Within DFT-PBEsol, Y6PdPtAg4 [I4/mmm] is found to have a formation energy per atom of -0.57 eV/atom.